{"formula": "Zn2Al2S5", "sg": "P21", "xc": "py-sc-fermi, on r2SCAN's energies with HSE06's band edges", "remark": "or less", "log10 of the free holes per cm³ at 700 K": 8.6}
{"formula": "zeta-phase Ta4C3", "xc": "r²SCAN", "formation energy [eV per atom]": -0.71}
{"formula": "orthorhombic AlLa2Te", "sg": "Cmcm", "xc": "r2SCAN+rVV10", "remark": "the magnetic order is undecided", "net magnetic moment [μB per atom]": 0.06}
{"formula": "CsCl-type AlSc", "case": "(100) surface", "xc": "r²SCAN", "surface energy [J/m²]": 1.61}
{"formula": "tetragonal Sn3In8TcMg4As16", "sg": "I-4m2", "xc": "r2SCAN+rVV10", "bulk modulus [GPa]": 59}
{"formula": "monoclinic PbGeS2", "sg": "P21/c", "xc": "r²SCAN", "bulk modulus [GPa]": 26}
{"formula": "monoclinic NiFe3As4", "sg": "Pm", "case": "(10-1) surface", "xc": "r2SCAN+rVV10", "surface energy [J/m²]": 1.18}
{"formula": "Cu2ZnSiTe2S2", "sg": "Fmm2", "case": "(100) surface", "xc": "r2SCAN+rVV10", "surface energy [J/m²]": 0.63}
{"formula": "monoclinic Ga7ScSe20", "sg": "Cm", "case": "(100) surface", "xc": "r2SCAN+rVV10", "surface energy [J/m²]": 0.19}
{"formula": "tetragonal SnHgCuAgTe4", "sg": "I-4", "case": "Cl at an interstitial site (Cl_i)", "xc": "the study of a defect (r2SCAN, against HSE06's band edges)", "defect's formation energy in mid-gap, under the growth that favours it [eV]": 1.47, "interstitial's formation energy in mid-gap, from its element [eV]": 0.10}
{"formula": "Ti6SiN4", "sg": "Cmcm", "xc": "r²SCAN", "formation energy [eV per atom]": -1.62}
{"formula": "TiNiSi-type NiMnGe", "xc": "r²SCAN", "density [g/cm³]": 7.83, "energy above competing phases [meV/atom]": 14, "cohesive energy [eV/atom]": 4.24, "states at Fermi level [per eV per atom]": 0.45}
{"formula": "hexagonal U3NaO8", "sg": "P-62m", "xc": "r²SCAN", "volume [Å³ per atom]": 14.4}
{"formula": "tetragonal HgMgSi2As4", "sg": "I-4", "xc": "a fit to the RPA's screening (on r2SCAN's bands)", "inverse range of the screening [Å⁻¹]": 1.18}
{"formula": "Sc4O5", "sg": "I4/m", "case": "(001) surface", "xc": "r²SCAN", "remark": "on (001), next to Sc", "barrier to splitting adsorbed H2 in r2SCAN [eV]": 0.38, "barrier to splitting gaseous H2 in r2SCAN [eV]": 0.27, "energy of H2's fragments side by side in r2SCAN [eV]": -0.86, "transition-state energy for splitting H2 in r2SCAN [eV]": 0.27}
{"formula": "LaCuSi", "sg": "P63/mmc", "xc": "r²SCAN", "density [g/cm³]": 5.94, "energy above competing phases [meV/atom]": -42, "cohesive energy [eV/atom]": 4.84, "states at Fermi level [per eV per atom]": 0.28}
{"formula": "monoclinic Zn2Pd8Mg", "sg": "C2/m", "xc": "r²SCAN", "bulk modulus [GPa]": 157}
{"formula": "tetragonal Fe5SiB2", "sg": "I4/mcm", "case": "(112) surface", "xc": "r²SCAN", "surface energy [J/m²]": 2.39}
{"formula": "rhombohedral Pt3Li2Si", "sg": "R-3m", "xc": "r²SCAN", "bulk modulus [GPa]": 144}
{"formula": "tetragonal Al3Fe4Si", "sg": "I4/mmm", "case": "(101) surface, slab: large", "xc": "learned potential, on a structure that it relaxed and DFT didn't", "adsorption energy of H by a learned potential, on a structure that it relaxed and DFT didn't [eV]": -0.44, "adsorption energy of Cl by a learned potential, on a structure that it relaxed and DFT didn't [eV]": -1.41, "adsorption energy of H less that of Cl by a learned potential, on a structure that it relaxed and DFT didn't [eV]": 0.97}
{"formula": "rhombohedral MoMg3O6", "sg": "R-3", "xc": "r²SCAN", "electron self-trapping energy [eV]": 0.69, "depth of the self-trapped electron's level [eV]": 1.66, "self-trapping energy of an electron on a metal or metalloid [eV]": 0.69}
{"formula": "triclinic RuTi15Bi16O56", "sg": "P-1", "xc": "HSE", "computed band gap [eV]": 2.14}
{"formula": "hexagonal yttrium orthoaluminate", "sg": "P63cm", "case": "(11-20) surface", "xc": "r²SCAN", "ionization potential [eV]": 5.75}
{"formula": "MgNi2", "sg": "Fd-3m", "case": "(210) surface", "xc": "r2SCAN+rVV10", "surface energy [J/m²]": 2.14}